Crystal, Functional, Change in zero-point energy upon adsorption [eV], q_ads (Bader) [e], Δφ on adsorption at 1.0 nm² per adsorbate [eV], Upper end of the adsorbate's harmonic vibrational spectrum [cm⁻¹]
CH₃NCH₂ adsorbed on the Al-terminated NiAl(100) surface, rev-vdW-DF2, 0.04, -1.59, -0.40, 2972